Within GGA-PBEsol, InAl3N3As (Cm) (on the lattice of InAl3N3P) is found to have an incompressibility of 87 GPa.
PtGe (P63/mmc) was studied in LDA, where its incompressibility equals 176 GPa.
Within GGA-PBEsol, InAl5As4Sb2 (P3m1) is found to have an incompressibility of 60 GPa.
Within PET-OMat-S (machine-learned potential), ScZr4TiSi4 (P4/m) is found to have an incompressibility of 123 GPa.
Within r²SCAN, CdAlAsTe (R3m) is found to have an incompressibility of 55 GPa.
Within MACE-MPA-0 (machine-learned potential), hafnium cobalt iridium silicide (Hf3Co2Ir2Si5) (Pmm2) is found to have an incompressibility of 168 GPa.
Within r²SCAN, InAl5As4Bi2 (P3m1) (on the lattice of InAl5As4Sb2) is found to have an incompressibility of 66 GPa.
Within rVV10, manganese cobalt selenide (MnCoSe2) (P-4m2) (remark: doubtful) is found to have an incompressibility of 33 GPa.
Within SevenNet-l3i5 (machine-learned potential), intermetallic Mg2Co2Sn (P4/mbm) is found to have an incompressibility of 77 GPa.
BiAs7O12 (P1) was studied in SevenNet-l3i5+D3(BJ) (machine-learned potential), where its incompressibility equals 16 GPa.
Within r²SCAN, La5CSe4 (I4) is found to have an incompressibility of 71 GPa.
BeZnSi2P4 (Ama2) was studied in PET-MAD-S 1.6 (machine-learned potential), where its incompressibility equals 85 GPa.
As measured, GaS (P63/mmc) has a bulk modulus of 37 GPa. gallium sulfide (GaS) (Fm-3m) was studied in PET-MAD-S 1.6 (machine-learned potential), where its incompressibility equals 79 GPa.
Within HSE, ZrTlAl2 (P4/mmm) is found to have an incompressibility of 91 GPa.
Within PET-OMat-S (machine-learned potential), intermetallic NbAg2 (Immm) is found to have an incompressibility of 129 GPa.
intermetallic MoCr4Al (F-43m) was studied in r²SCAN, where its incompressibility equals 240 GPa.